Calculated properties

Task: estimate the HSE06 on r²SCAN geometries result for an O atom (of a hydroxyl; neighbours Ga at 1.90 Å (which has 4 O), Ga at 1.90 Å (4 O); H at 1.002 Å; 1.0 Å from the defect) at an O vacancy holding two H (charge +2; as one H on metal and a hydroxyl; the missing O was bonded to 1 In and 2 Ga; nearest metals In at 2.0 Å, Ga at 2.2 Å, Ga at 2.2 Å, Ga at 3.2 Å and In at 3.3 Å) in amorphous In-Ga mixed oxide with a molar In-to-Ga ratio of 1:1 (remark: such values missed their lab check; a learned potential made the glass; the structure isn't a minimum in HSE06).
Answer: ¹⁷O quadrupolar coupling constant C_Q 6.18 MHz and asymmetry parameter η of the electric field gradient tensor 0.29

Task: estimate the scalar-relativistic LDA result for the Li + Pt system (two neutral atoms in free space) (zero of energy at infinitely separated atoms, lowest electronic state obtained) (remark: not checked against measurements; lacks spin-orbit coupling, which matters here).
Answer: interatomic potential at 1.3 Å 4.145 eV, interatomic potential at 1.4 Å 1.649 eV, interatomic potential at 1.5 Å 0.032 eV, interatomic potential at 1.6 Å -1.054 eV and interatomic potential at 1.8 Å -2.592 eV

Q: What does B3LYP-D4/C-PCM with 12 explicit outer waters give for [Ti(OH)3(H2O)3] in water (oct., spin mult. 2)?
A: The Ti–O(H) bond length (avg.) is 1.976 Å, the mean Ti–O(aqua) distance is 2.267 Å, the avg. no. of H-bonds donated to outer H₂O is 7.7 and the mean H-bond count with outer waters (solute as acceptor) is 6.3.

Q: What does PBEsol on r²SCAN geometries give for an extra Ir atom in amorphous Si3N4 (charge +2, Fermi level at mid-gap, mean over cells' lowest sites) (remark: not checked against measurements; a learned potential made the glass; the guest binds to a flaw of the glass in some cells)?
A: The solution energy with bulk iridium as the reference state is 4.06 eV and the solution energy relative to an isolated Ir atom is -4.32 eV.

Q: What does LAK on r²SCAN geometries give for an O atom (bonded to 1 In, 1 Ga and 1 Zn; 3.21 Å from the defect) at an O vacancy (charge 0; the missing O was bonded to 1 In, 1 Ga and 1 Zn; nearest metals Zn at 2.2 Å, In at 2.2 Å, Ga at 2.6 Å, Zn at 3.2 Å and Zn at 3.3 Å) in InGaZnO4 (amorphous, low density, 5.53 g/cm³) (remark: such values missed their lab check; a learned potential made the glass; it may ionize in a larger cell)?
A: The ¹⁷O quadrupolar coupling constant C_Q is 5.19 MHz.

Task: estimate the PBEsol result for Sn migration by the vacancy mechanism in hcp Co in P63/mmc (path: the lowest for long-range travel, on Co's site, paired with a vacancy of Co) (remark: a rival form or path lies close; the same calculation in RPBE missed its lab check).
Answer: minimum eigenvalue of ΔPij = Pij(saddle) − ⟨Pij(ground state)⟩, averaged over orientations, P being the elastic dipole tensor (positive for expansion) -1.3 eV, intermediate principal value of the saddle-point elastic dipole tensor relative to the orientation-averaged ground state (positive = expansive) 1.2 eV and max. principal value of the migration dipole tensor, transition state minus orientational average of the ground state (> 0 for expansion) 8.3 eV

Q: What does ωB97M-V//ωB97X-D3(BJ) give for the reaction CaCl⁻(g) → Ca(g) + Cl⁻(g) (remark: not checked against measurements)?
A: The ΔE_diss(0 K) is 1.70 eV.

Q: What does transition-state theory with Eckart tunneling on ωB97M-V//ωB97X-D3(BJ) give for the homogeneous gas reaction in which RuF5 and Si2H6 swap ligands to yield RuHF4 and SiH3SiH2F (remark: not checked against measurements; in ωB97M-V at 300 °C it's limited by collisions, so only an upper bound; overstated, as the saddle lies below the reactants)?
A: The log₁₀[k∞(100 °C)/(cm³ molec⁻¹ s⁻¹)] is -9.5, the log₁₀[k∞(200 °C)/(cm³ molec⁻¹ s⁻¹)] is -9.5, the log₁₀[k∞(300 °C)/(cm³ molec⁻¹ s⁻¹)] is -9.6 and the log₁₀[k∞(400 °C)/(cm³ molec⁻¹ s⁻¹)] is -10.0.

Q: What does optB88-vdW//r²SCAN+rVV10 give for the reaction [C4H9S]* + Ru(EtCp)2 → EtCp* + [C4H9S]Ru(EtCp) (Ru(EtCp)2 = bis(ethylcyclopentadienyl)ruthenium) at a full inhibitor layer of butanethiol (bound by BuSH + OH* → C4H9S* + H2O; 3.3 per nm²), less one molecule per cell, on amorphous HfO2 surface with an OH density of 6.7 nm⁻² (1.19 nm² periodic slab model) (remark: not checked against measurements; one patch of a glass that a learned potential made; the separated products may be too high)?
A: The energy of the separated products relative to the separated reactants is 2.75 eV.

Q: What does r²SCAN+rVV10//rev-vdW-DF2 give for RhCl(PF3)2(a) → RhCl(PF3)(a) + PF3(a) on chlorine-precovered rhodium (111) at 2.5 Cl nm⁻² (periodic surface cell of 1.57 square nanometres) (remark: the same calculation in rev-vdW-DF2 missed its lab check on clean surfaces' barriers; no saddle, as the path falls straight to the products; the slab's lower magnetic state isn't used; the top lies below the separated reactants or products)?
A: The apparent barrier along the proposed path, referenced to the gas-phase reactant is -3.80 eV.

Task: estimate the r²SCAN+rVV10 result for the reaction MoCl5 → MoCl4* + Cl* (dissociative adsorption) on pristine Nb(110) surface (1.23 nm² simulation cell).
Answer: zero-point vibrational energy (ZPVE) correction to the adsorption energy of the reactant before it reacts 0.03 eV

Task: estimate the ωB97X-D3(BJ) result for gaseous IrHCl⁻ (triplet, anion of: chlorohydridoiridium).
Answer: zero-point energy correction 0.191 eV

Q: What does rev-vdW-DF2 give for the band of the rock of SiH3 bonded to O (2 modes per cell) at the reacting site after the step Hf-O-H* + SiH3(NiPr2) → Hf-O-SiH3* + HNiPr2 (earlier: HfCl4 binds at O-H and loses Cl as HCl, then H2O replaces the grafted group's Cl with OH, releasing HCl (three times)) on α-cristobalite SiO2(101) with a single-silanol density of 4.9 nm⁻² (slab model with a cell area of 1.6 nm²) (remark: such values missed their lab check in r2SCAN+rVV10; the product may have lower forms)?
A: The intensity-weighted mean harmonic frequency is 706 cm⁻¹.

Task: estimate the PBEsol result for P substituting for W at the coincidence interface of tetragonal WSi2(110) with Si-terminated 3C-SiC(111) (solute coverage 1 atom per 0.71 nm², 4:9 coincidence cell, 0.2° rotation, SiC strained -1.7% and -2.5%) (remark: the same calculation in r2SCAN missed its lab check; an idealized interface, with no sites tried inside the SiC; includes a transfer of charge that parted faces wouldn't have).
Answer: Rice-Wang strengthening energy per solute atom (positive = strengthening, negative = embrittling), solute remaining on the SiC surface -3.48 eV

Q: What does RPBE//rev-vdW-DF2 give for TiCpCl3 adsorbed on Al-terminated γ-TiAl(110) (remark: the same calculation in rev-vdW-DF2 missed its lab check; may include the slab's own magnetism)?
A: The adsorption energy E_ads (negative = bound) is -0.22 eV and the ΔEf [Ti(s), CH4(g), HCl(g), H2(g) reference] is 1.88 eV.

Q: What does HSE06 (partly with r²SCAN force constants) + T-matrix and Boltzmann transport give for the O_As defect in cubic boron arsenide (off-centre O configuration with q = +1, phonon–electron scattering omitted) (remark: the same calculation in r2SCAN missed its lab check on dopants that give free carriers; from a small supercell, whose images affect the defect strongly)?
A: The defect concentration nd that lowers κL by 10% at 300 K is 2.7e+17 cm⁻³ and the defect concentration nd that lowers κL by 50% at 300 K is 2.7e+18 cm⁻³.

Task: estimate the transition-state theory on r²SCAN+rVV10 result for the reaction Mo(CO)6 → Mo(CO)5* + CO* at a full inhibitor layer of trimethoxy(phenyl)silane (bound by SiPh(OMe)3 → SiC9H13O3* + ½ H2; 1.3 per nm²) on bare Mo(110) (1.54 nm² cell, gas at 10 Pa) (remark: not checked against measurements; from a constrained structure, not a true saddle; with estimated vibrations).
Answer: log10 of net reaction events per site per second at 150 °C, disregarding competing reactions 4.2, log10 of net reaction events per site per second at 250 °C, disregarding competing reactions 4.2 and log10 of net reaction events per site per second at 350 °C, disregarding competing reactions 4.1

Task: estimate the PBE0-D3(BJ) on r²SCAN+rVV10 geometries result for one N2 molecule in a-SiC:H (42 at.% H, Si40C44H60) (remark: not checked against measurements; the glass is a bond-switching model).
Answer: insertion energy at the most favorable site (from the gas phase, negative when bound, median across 5 cells) 0.01 eV

Task: estimate the PBE0-D3(BJ)//ωB97X-D3(BJ) result for e + CaBr → Ca+ + Br- + e (ion-pair production, gas phase) (remark: not checked against measurements).
Answer: thermochemical threshold at 0 K 6.45 eV

Task: estimate the RPBE on rescaled r²SCAN geometries result for an unsupported (11-20) film with a thickness of 0.44 nm, made of tantalum nitride in P-6m2 (number of atomic layers N = 3).
Answer: maximum atomic magnetic moment 0.41 μ_B, minimum local magnetic moment (negative if antiparallel to the largest) 0.00 μ_B and Σμ_i over all atoms in the 6-atom cell 0.92 μ_B

Task: estimate the HSE06 on r²SCAN geometries result for an O atom (bonded to 3 In; 2.63 Å from the defect) at an O vacancy holding one H (charge +1; as H on metal; the missing O was bonded to 1 In, 1 Ga and 1 Zn; nearest metals Ga at 1.8 Å, In at 2.1 Å, Zn at 2.4 Å, In at 3.2 Å and Zn at 3.3 Å) in non-crystalline In–Ga–Zn oxide with [In]:[Ga]:[Zn] = 4:2:3 (remark: such values missed their lab check; a learned potential made the glass).
Answer: ¹⁷O quadrupolar coupling constant C_Q 4.96 MHz

Task: estimate the r2SCAN result for the As_O defect in ferroelectric lithium niobate in R3c.
Answer: nearest-neighbor As-O distance (charge state +3) 1.84 Å, off-centre displacement of the As atom at charge +3 1.30 Å, nearest-neighbor As-O distance (charge state +1) 1.92 Å, off-centre displacement of the As atom at charge +1 0.68 Å, nearest-neighbor As-Li distance (charge state -1) 2.32 Å and off-centre displacement of the As atom at charge -1 0.57 Å

Q: What does RPBE//r²SCAN+rVV10 give for the reaction C2H5S* + H2 → EtSH + H* at a full inhibitor layer of ethanethiol (bound by EtSH → C2H5S* + ½ H2; 6.1 per nm²) on bare Cu(111) (1.48 nm² cell) (remark: r2SCAN+rVV10 missed its lab check on layers' densities and losses)?
A: The energy of the adsorbed products relative to the separated reactants is 0.70 eV, the energy of the separated products relative to the separated reactants is 0.18 eV and the desorption energy of the gaseous by-product is -0.52 eV.

Q: What does PBEsol give for Cl at the coincidence interface of Mo(110) with Ti-terminated TiN(111) (one solute atom per 0.98 nm², matched at 14:13 surface cells, rotated by 0.8°, TiN strained by 0.2% and -2.7%) (remark: the same calculation in r2SCAN missed its lab check; an idealized interface, with no sites tried inside the TiN)?
A: The Rice-Wang strengthening energy per solute atom (positive = strengthening, negative = embrittling), solute remaining on the TiN surface is -5.19 eV.